Calculated properties

Cu2MgSiS4 (010) [Pmn21] with an InGaSb2 (100) [P-4m2] [zincblende (110)] overlayer was studied in r²SCAN+rVV10, where its work of separation W_sep equals 0.553 J m⁻², its shortest film–substrate distance equals 2.59 Å and its interface dipole equals -0.104 eV.
I4/m Ga2Te5(121) on C2/m Sb2AsS2(20-1) was studied in r²SCAN+rVV10 with HSE06 band edges, where its barrier height for holes going from the film to the substrate equals -0.871 eV and its barrier height for electrons going from the substrate to the film equals 0.0180 eV.